Computed values

Crystal & System & Functional & Remark & Result \\
\hline
amorphous In-Ga-Zn oxide (In:Ga:Zn = 1:4:1) & O atom (of a hydroxyl; neighbours Ga at 1.87 Å (which has 4 O), Ga at 2.15 Å (5 O), In at 2.34 Å (6 O); H at 0.995 Å; 1.0 Å from the defect) at interstitial H (charge +1; as a hydroxyl; nearest metals Ga at 2.2 Å, Zn at 2.4 Å, Ga at 2.7 Å, In at 2.8 Å and In at 2.9 Å) & r2SCAN with a full core hole & such values missed their lab check; a learned potential made the glass & shift of the onset of the O K-edge absorption (relative to the same atom without the defect) 1.90 eV; shift of the centroid of the O K-edge absorption (relative to the same atom without the defect) 0.97 eV \\
non-crystalline InGaZnO₄ formed by cooling at 270 kelvin per picosecond & O atom (neighbours Ga at 1.86 Å (which has 4 O), Zn at 1.96 Å (5 O), In at 2.22 Å (6 O), In at 2.30 Å (5 O); 1.55 Å from the defect) at an O vacancy (charge +2; the missing O was bonded to 3 In and 1 Zn; nearest metals In at 1.8 Å, Zn at 2.2 Å, In at 2.4 Å, In at 2.6 Å and Zn at 3.3 Å) & r2SCAN with a full core hole & such values missed their lab check; a learned potential made the glass; includes a lasting rearrangement of the glass & shift of the onset of the O K-edge absorption (relative to the same atom without the defect) 0.39 eV; shift of the centroid of the O K-edge absorption (relative to the same atom without the defect) 0.22 eV \\
Ga₂O₃ in the amorphous phase & O atom (neighbours Ga at 1.83 Å (which has 4 O), Ga at 2.01 Å (5 O), Ga at 2.10 Å (5 O); 2.22 Å from the defect) at an O vacancy (charge +2; the missing O was bonded to 3 Ga; nearest metals Ga at 1.8 Å, Ga at 2.5 Å, Ga at 2.5 Å, Ga at 2.5 Å and Ga at 3.1 Å) & r2SCAN with half a core hole & such values missed their lab check; a learned potential made the glass; includes a lasting rearrangement of the glass & shift of the onset of the O K-edge absorption (relative to the same atom without the defect) -0.39 eV; shift of the centroid of the O K-edge absorption (relative to the same atom without the defect) -0.53 eV \\
amorphous Ga-Zn oxide (Ga:Zn = 5:1) & O atom (neighbours Ga at 1.87 Å (which has 4 O), Ga at 1.92 Å (4 O), Ga at 1.92 Å (4 O); 2.08 Å from the defect) at an O vacancy (charge +2; the missing O was bonded to 4 Ga; nearest metals Ga at 2.0 Å, Ga at 2.1 Å, Ga at 2.3 Å, Ga at 2.4 Å and Ga at 3.6 Å) & LAK with a full core hole on r2SCAN geometries & such values missed their lab check; a learned potential made the glass & shift of the onset of the O K-edge absorption (relative to the same atom without the defect) 0.23 eV; shift of the centroid of the O K-edge absorption (relative to the same atom without the defect) -0.49 eV \\
amorphous In-Zn-O with In:Zn = 1:1 & O atom (neighbours Zn at 2.04 Å (which has 4 O), Zn at 2.05 Å (4 O), Zn at 2.07 Å (4 O), In at 2.07 Å (4 O); 2.31 Å from the defect) at an O vacancy (charge +2; the missing O was bonded to 2 In and 2 Zn; nearest metals In at 2.1 Å, In at 2.2 Å, Zn at 2.4 Å, Zn at 2.7 Å and Zn at 3.3 Å) & LAK with a full core hole on r2SCAN geometries & such values missed their lab check; a learned potential made the glass & shift of the onset of the O K-edge absorption (relative to the same atom without the defect) -1.30 eV; shift of the centroid of the O K-edge absorption (relative to the same atom without the defect) 0.17 eV \\
amorphous In-Ga-Zn oxide (In:Ga:Zn = 3:2:1) & O atom (of a hydroxyl; neighbours Ga at 1.87 Å (which has 4 O), In at 2.18 Å (6 O); H at 1.028 Å; 1.03 Å from the defect) at interstitial H (charge +1; as a hydroxyl; nearest metals Ga at 2.3 Å, Zn at 2.5 Å, Ga at 2.7 Å, In at 2.7 Å and Ga at 3.0 Å) & r2SCAN with half a core hole & such values missed their lab check; a learned potential made the glass & shift of the onset of the O K-edge absorption (relative to the same atom without the defect) 1.54 eV; shift of the centroid of the O K-edge absorption (relative to the same atom without the defect) 1.64 eV \\
amorphous In-Ga-Zn oxide (In:Ga:Zn = 3:1:2) & O atom (neighbours Zn at 1.98 Å (which has 4 O), Zn at 2.04 Å (4 O), In at 2.18 Å (5 O), In at 2.26 Å (5 O); 2.41 Å from the defect) at an O vacancy (charge +2; the missing O was bonded to 2 In and 1 Zn; nearest metals Zn at 2.2 Å, In at 2.6 Å, In at 2.6 Å, Zn at 2.9 Å and In at 3.1 Å) & LAK with a full core hole on r2SCAN geometries & such values missed their lab check; a learned potential made the glass & shift of the onset of the O K-edge absorption (relative to the same atom without the defect) 0.16 eV; shift of the centroid of the O K-edge absorption (relative to the same atom without the defect) -0.19 eV \\
amorphous Ga-Zn-O with Ga:Zn = 1:1 & O atom (neighbours Ga at 1.86 Å (which has 4 O), Ga at 1.89 Å (4 O), Zn at 1.96 Å (4 O); 3.16 Å from the defect) at an O vacancy (charge +2; the missing O was bonded to 2 Ga and 1 Zn; nearest metals Zn at 2.7 Å, Ga at 2.7 Å, Ga at 3.1 Å, Zn at 3.7 Å and Ga at 3.8 Å) & r2SCAN with half a core hole & such values missed their lab check; a learned potential made the glass & shift of the onset of the O K-edge absorption (relative to the same atom without the defect) -0.43 eV; shift of the centroid of the O K-edge absorption (relative to the same atom without the defect) -0.12 eV \\
amorphous In-Ga-O with In:Ga = 2:1 & O atom (neighbours In at 2.05 Å (which has 5 O), In at 2.06 Å (5 O), In at 2.16 Å (6 O); 2.6 Å from the defect) at an O vacancy (charge +2; the missing O was bonded to 4 In; nearest metals In at 2.3 Å, In at 2.4 Å, In at 2.5 Å, In at 2.8 Å and In at 3.0 Å) & LAK with a full core hole on r2SCAN geometries & such values missed their lab check; a learned potential made the glass & shift of the onset of the O K-edge absorption (relative to the same atom without the defect) -0.24 eV; shift of the centroid of the O K-edge absorption (relative to the same atom without the defect) 0.01 eV \\
a-InGaZnO (In:Ga:Zn = 1:2:1) & O atom (neighbours Ga at 1.93 Å (which has 4 O), Ga at 1.93 Å (4 O), Zn at 1.99 Å (4 O), Zn at 2.20 Å (4 O); 2.36 Å from the defect) at an O vacancy (charge +2; the missing O was bonded to 1 In, 2 Ga and 1 Zn; nearest metals In at 2.2 Å, Ga at 2.3 Å, Ga at 2.3 Å, Zn at 2.4 Å and Ga at 3.2 Å) & r2SCAN with a full core hole & such values missed their lab check; a learned potential made the glass; includes a lasting rearrangement of the glass & shift of the onset of the O K-edge absorption (relative to the same atom without the defect) 0.33 eV; shift of the centroid of the O K-edge absorption (relative to the same atom without the defect) -0.46 eV \\
a-InGaZnO (In:Ga:Zn = 1:3:6) & O atom (neighbours Ga at 1.94 Å (which has 4 O), Zn at 1.96 Å (4 O), Zn at 1.97 Å (4 O), Zn at 2.01 Å (3 O); 2.57 Å from the defect) at an O vacancy (charge +2; the missing O was bonded to 4 Zn; nearest metals Zn at 2.4 Å, Zn at 2.8 Å, Zn at 3.0 Å, Zn at 3.1 Å and Ga at 3.6 Å) & LAK with a full core hole on r2SCAN geometries & such values missed their lab check; a learned potential made the glass; includes a lasting rearrangement of the glass & shift of the onset of the O K-edge absorption (relative to the same atom without the defect) -0.09 eV; shift of the centroid of the O K-edge absorption (relative to the same atom without the defect) -0.25 eV \\
amorphous In-Zn-O with In:Zn = 1:5 & O atom (neighbours Zn at 1.89 Å (which has 4 O), Zn at 1.95 Å (4 O), Zn at 1.97 Å (4 O), Zn at 2.07 Å (4 O); 3.86 Å from the defect) at an O vacancy (charge 0; the missing O was bonded to 2 In and 2 Zn; nearest metals In at 1.5 Å, Zn at 2.0 Å, In at 2.5 Å, Zn at 2.5 Å and Zn at 3.3 Å) & r2SCAN with a full core hole & such values missed their lab check; a learned potential made the glass; includes a lasting rearrangement of the glass & shift of the onset of the O K-edge absorption (relative to the same atom without the defect) 0.48 eV; shift of the centroid of the O K-edge absorption (relative to the same atom without the defect) -0.13 eV \\
amorphous In-Ga oxide (In:Ga = 1:5) & O atom (neighbours Ga at 1.84 Å (which has 4 O), Ga at 1.93 Å (6 O), Ga at 1.93 Å (5 O); 3.26 Å from the defect) at an O vacancy (charge 0; the missing O was bonded to 1 In and 3 Ga; nearest metals Ga at 1.3 Å, In at 2.2 Å, Ga at 2.4 Å, Ga at 3.0 Å and In at 3.5 Å) & r2SCAN with half a core hole & such values missed their lab check; a learned potential made the glass & shift of the onset of the O K-edge absorption (relative to the same atom without the defect) -0.33 eV; shift of the centroid of the O K-edge absorption (relative to the same atom without the defect) 0.45 eV \\
amorphous Ga-Zn oxide (Ga:Zn = 1:2) & O atom (neighbours Ga at 1.85 Å (which has 4 O), Zn at 2.02 Å (4 O), Zn at 2.03 Å (4 O), Zn at 2.20 Å (4 O); 2.89 Å from the defect) at an O vacancy (charge 0; the missing O was bonded to 2 Ga and 1 Zn; nearest metals Ga at 1.5 Å, Ga at 1.6 Å, Zn at 2.0 Å, Zn at 2.7 Å and Zn at 3.6 Å) & r2SCAN with half a core hole & such values missed their lab check; a learned potential made the glass & shift of the onset of the O K-edge absorption (relative to the same atom without the defect) -0.26 eV; shift of the centroid of the O K-edge absorption (relative to the same atom without the defect) -0.08 eV \\
amorphous Ga-Zn-O with Ga:Zn = 2:1 & O atom (neighbours Ga at 1.79 Å (which has 4 O), Ga at 1.82 Å (4 O), Zn at 2.10 Å (5 O); 3.01 Å from the defect) at an O vacancy (charge +2; the missing O was bonded to 3 Ga; nearest metals Ga at 2.0 Å, Ga at 2.5 Å, Ga at 3.1 Å, Ga at 3.5 Å and Ga at 3.5 Å) & LAK with a full core hole on r2SCAN geometries & such values missed their lab check; a learned potential made the glass & shift of the onset of the O K-edge absorption (relative to the same atom without the defect) -0.20 eV; shift of the centroid of the O K-edge absorption (relative to the same atom without the defect) 0.02 eV \\
amorphous In-Zn-O with In:Zn = 5:1 & O atom (neighbours Zn at 2.06 Å (which has 5 O), In at 2.15 Å (5 O), In at 2.24 Å (6 O), In at 2.40 Å (5 O); 3.84 Å from the defect) at an O vacancy (charge 0; the missing O was bonded to 4 In; nearest metals In at 1.8 Å, In at 2.0 Å, In at 2.8 Å, In at 2.8 Å and In at 3.7 Å) & LAK with a full core hole on r2SCAN geometries & such values missed their lab check; a learned potential made the glass; the structure isn't a minimum in HSE06; it may ionize in a larger cell; includes a lasting rearrangement of the glass & shift of the onset of the O K-edge absorption (relative to the same atom without the defect) -0.07 eV; shift of the centroid of the O K-edge absorption (relative to the same atom without the defect) 0.27 eV \\
amorphous In-Zn-O with In:Zn = 2:1 & O atom (neighbours Zn at 1.99 Å (which has 4 O), In at 2.09 Å (6 O), In at 2.11 Å (4 O), In at 2.22 Å (6 O); 3.51 Å from the defect) at an O vacancy (charge 0; the missing O was bonded to 3 In; nearest metals In at 1.7 Å, In at 2.1 Å, In at 3.4 Å, In at 3.6 Å and In at 3.8 Å) & r2SCAN with half a core hole & such values missed their lab check; a learned potential made the glass; it may ionize in a larger cell & shift of the onset of the O K-edge absorption (relative to the same atom without the defect) 0.24 eV; shift of the centroid of the O K-edge absorption (relative to the same atom without the defect) -0.13 eV \\
amorphous In-Ga-O with In:Ga = 1:2 & O atom (neighbours Ga at 1.85 Å (which has 4 O), Ga at 1.98 Å (5 O), In at 2.13 Å (5 O); 3.13 Å from the defect) at an O vacancy (charge 0; the missing O was bonded to 4 In; nearest metals In at 1.9 Å, In at 2.1 Å, In at 2.2 Å, Ga at 3.3 Å and In at 3.6 Å) & r2SCAN with a full core hole & such values missed their lab check; a learned potential made the glass & shift of the onset of the O K-edge absorption (relative to the same atom without the defect) -0.35 eV; shift of the centroid of the O K-edge absorption (relative to the same atom without the defect) 0.15 eV \\
a-InGaZnO (In:Ga:Zn = 2:1:2) & O atom (neighbours Ga at 1.91 Å (which has 4 O), Zn at 2.02 Å (4 O), Zn at 2.15 Å (4 O), In at 2.18 Å (5 O); 2.38 Å from the defect) at an O vacancy (charge +2; the missing O was bonded to 1 In, 1 Ga and 2 Zn; nearest metals Ga at 2.1 Å, Zn at 2.4 Å, In at 2.6 Å, Zn at 2.8 Å and In at 3.1 Å) & r2SCAN with half a core hole & such values missed their lab check; a learned potential made the glass; includes a lasting rearrangement of the glass & shift of the onset of the O K-edge absorption (relative to the same atom without the defect) 0.39 eV; shift of the centroid of the O K-edge absorption (relative to the same atom without the defect) -0.17 eV \\
a-InGaZnO (In:Ga:Zn = 10:1:1) & O atom (neighbours Ga at 1.85 Å (which has 4 O), Zn at 2.07 Å (5 O), In at 2.12 Å (4 O); 3.01 Å from the defect) at an O vacancy (charge 0; the missing O was bonded to 3 In and 1 Ga; nearest metals Ga at 1.7 Å, In at 1.9 Å, In at 2.4 Å, In at 2.9 Å and In at 3.5 Å) & r2SCAN with half a core hole & such values missed their lab check; a learned potential made the glass & shift of the onset of the O K-edge absorption (relative to the same atom without the defect) -0.55 eV; shift of the centroid of the O K-edge absorption (relative to the same atom without the defect) -0.02 eV \\
a-InGaZnO (In:Ga:Zn = 4:1:1) & O atom (neighbours In at 2.03 Å (which has 5 O), In at 2.11 Å (5 O), In at 2.19 Å (4 O); 2.59 Å from the defect) at an O vacancy (charge +2; the missing O was bonded to 3 In; nearest metals In at 2.3 Å, In at 2.5 Å, In at 2.8 Å, In at 3.0 Å and In at 3.1 Å) & r2SCAN with half a core hole & such values missed their lab check; a learned potential made the glass & shift of the onset of the O K-edge absorption (relative to the same atom without the defect) -0.17 eV; shift of the centroid of the O K-edge absorption (relative to the same atom without the defect) -0.36 eV \\
a-InGaZnO (In:Ga:Zn = 2:3:1) & O atom (of those within 4 Å) whose 1s level changes most at an O vacancy (charge +2) & r2SCAN with half a core hole & such values missed their lab check; a learned potential made the glass; some sites include a lasting rearrangement of the glass & shift of the onset of the O K-edge absorption (relative to the same atom without the defect, highest of 36 sites) 0.94 eV; scatter (1σ) of the shift of the onset of the O K-edge absorption (over 36 sites) 0.51 eV; shift of the onset of the O K-edge absorption (relative to the same atom without the defect, mean over the 8 sites where it's bonded to 2 In and 1 Ga) -0.28 eV; shift of the onset of the O K-edge absorption (relative to the same atom without the defect, mean over the 5 sites where it's bonded to 2 In, 1 Ga and 1 Zn) 0.08 eV; shift of the onset of the O K-edge absorption (relative to the same atom without the defect, mean over the 7 sites where it's bonded to 1 In and 2 Ga) 0.15 eV; shift of the onset of the O K-edge absorption (relative to the same atom without the defect, mean over the 4 sites where it's bonded to 1 In, 2 Ga and 1 Zn) 0.13 eV \\
amorphous In-Ga-Zn oxide (In:Ga:Zn = 5:1:3) & O atom (neighbours Zn at 1.95 Å (which has 4 O), In at 2.10 Å (5 O), In at 2.20 Å (5 O), In at 2.37 Å (6 O); 1.8 Å from the defect) at an O vacancy (charge +2; the missing O was bonded to 2 In and 2 Zn; nearest metals Zn at 1.8 Å, Zn at 2.0 Å, In at 2.4 Å, In at 2.4 Å and Ga at 3.1 Å) & r2SCAN with half a core hole & such values missed their lab check; a learned potential made the glass; includes a lasting rearrangement of the glass & shift of the onset of the O K-edge absorption (relative to the same atom without the defect) 0.18 eV; shift of the centroid of the O K-edge absorption (relative to the same atom without the defect) -0.04 eV \\
amorphous In-Ga-O with In:Ga = 3:1 & O atom (neighbours Ga at 1.85 Å (which has 4 O), In at 2.14 Å (5 O), In at 2.18 Å (5 O); 2.61 Å from the defect) at an O vacancy (charge 0; the missing O was bonded to 3 In and 1 Ga; nearest metals In at 1.5 Å, In at 2.4 Å, Ga at 2.5 Å, In at 2.6 Å and In at 2.8 Å) & r2SCAN with a full core hole & such values missed their lab check; a learned potential made the glass; it may ionize in a larger cell; includes a lasting rearrangement of the glass & shift of the onset of the O K-edge absorption (relative to the same atom without the defect) 0.01 eV; shift of the centroid of the O K-edge absorption (relative to the same atom without the defect) 0.00 eV \\